crystal	space group	case	theory	remark	surface energy [J/m2]
Na9Sr(CN2)5(N3)	P4/mmm	(001) surface plane	r2SCAN	may be polar	0.59
La2Si2As2P3H	P21	(101) surface plane	r2SCAN	-	0.70
TbTeF	P213	(111) surface plane	r2SCAN	-	0.58
Zn3Te2S	Cmc21	(010) surface	r2SCAN	-	0.32